First-principles data

low-density amorphous InGaZnO4 (4.75 g/cm³), Ga atom (neighbours O at 1.73, 1.79 and 1.81 Å; nearest metal Ga at 2.96 Å; 2.45 Å from the defect) at an O vacancy (charge +2; the missing O was bonded to 1 In and 1 Ga; nearest metals In at 2.4 Å, Ga at 2.5 Å, In at 3.0 Å, Ga at 3.3 Å and Zn at 3.3 Å)
functional: LAK on r2SCAN geometries
remark: such values missed their lab check; a learned potential made the glass; includes a lasting rearrangement of the glass
⁷¹Ga quadrupole coupling constant (C_Q): 60.1 MHz
quadrupolar asymmetry: 0.40